DFT results

Compound; Space group; Case; Theory; Lowest optical phonon at the zone centre (negative if imaginary) [cm⁻¹]
γ-TiAl; -; -3% [001] uniaxial strain, lateral dimensions fixed; BEEF-vdW; 284.7
Li3AsO4; I-42m; -; PET-OMat-S (machine-learned potential); 249.9